Simulation summary

Calculations on GdSb₁₂As₁₀PTe₃₆ (Cm, #8) with r2SCAN+rVV10 yield a mass density of 6.14 g/cm³, a formation energy with respect to competing phases of 33 meV per atom and an atomization energy per atom of 2.81 eV/atom.

With DFT (r2SCAN), we obtain for IrRe₄N (P6̄m2, #187) a mass density of 20.33 g/cm³, a formation energy with respect to competing phases of 32 meV per atom, an atomization energy per atom of 7.17 eV/atom and a total density of states (TDOS) at E_F of 0.43 per eV per atom.

Calculations on Tl₂SbF₇ (P1̄, #2) with DFT (r2SCAN) yield a mass density of 6.06 g/cm³, a formation energy with respect to competing phases of -2 meV per atom and an atomization energy per atom of 3.64 eV/atom.

Calculations on VAgO₄ (C2/c, #15) with r2SCAN+U yield a mass density of 4.32 g/cm³ and a formation energy with respect to competing phases of 97 meV per atom.

Calculations on Al₂GaAs₃ (Pbca, #61) with r2SCAN+rVV10 yield a mass density of 4.05 g/cm³, a formation energy with respect to competing phases of 92 meV per atom and an atomization energy per atom of 3.74 eV/atom.

Calculations on GaBi₅Si₆O₂₁ (C2, #5) with B3LYP yield a mass density of 6.05 g/cm³ and a formation energy with respect to competing phases of 74 meV per atom.

Calculations on ZnAl4 (R-3m) with DFT (r2SCAN) yield a mass density of 3.67 g/cm³, a formation energy with respect to competing phases of 17 meV per atom, an atomization energy per atom of 3.15 eV/atom and a total density of states (TDOS) at E_F of 0.34 per eV per atom.

Calculations on Zn₇BeLi₂₄P₄ (P3m1, #156) with DFT (r2SCAN) yield a mass density of 2.55 g/cm³, a formation energy with respect to competing phases of 35 meV per atom, an atomization energy per atom of 2.22 eV/atom and a total density of states (TDOS) at E_F of 0.14 per eV per atom.